Calculated properties

Formula; Space group; Case; Functional; Exfoliation energy per unit area (HSE06+TS-vdW) [meV/Å²]
TlO(OH); R3m; scheme: MBD-FI, parts: layers; HSE06+TS (on r2SCAN+rVV10's structures); 68.2
CuAl2O3(OH); P2_1/m, No. 11; scheme: MBD-FI, parts: layers; HSE06+TS (on r2SCAN+D4's structures); 144.6
ordered TaTe0.25S1.75; P3m1, No. 156; scheme: MBD-FI, parts: layers; HSE06+TS (on r2SCAN+rVV10's structures); 33.2
1T-HfTe2; -; scheme: MBD-FI, parts: layers; HSE06+TS (on r2SCAN+D4's structures); 23.9